{"compound": "Zn2BeSTe2", "space_group": "P63mc", "system": "+3% biaxial strain in the (11-20) plane, other dimensions held", "method": "TASK", "computed Eg [eV]": 1.51}
{"compound": "cubic rubidium fluosilicate", "space_group": "Fm-3m", "method": "HSE06", "computed Eg [eV]": 9.35}
{"compound": "Zn4Au", "space_group": "Immm", "system": "on the lattice of AuAg4", "method": "HISS", "computed Eg [eV]": 0.00}
{"compound": "Sc2HgSe2Te2", "space_group": "C2", "method": "HSE06", "computed Eg [eV]": 1.74}